crystal & space group & system & method & remark & maximum directional κ$_L$ at 300 K from the r2SCAN+U phonon Boltzmann transport equation [W/m-K] & κ$_l$,avg (300 K, isotopically pure, BTE, r²SCAN+U) [W/m-K] & κ$_{ph}$,a (300 K, r2SCAN+U BTE) [W/m-K] & r2SCAN+U phonon thermal conductivity in the b direction at 300 K from the Boltzmann transport equation [W/m-K] & phonon thermal conductivity in the c direction at 300 K from the BTE with r2SCAN+U force constants [W/m-K] \\
\hline
rhombohedral AlW(BO$_3$)$_2$ & R$\bar{3}$, rhombohedral & temperature: 300, grain: 20 & r²SCAN+U & without scattering by spins & 32.76 & 30.50 & 32.76 & 32.76 & 23.83 \\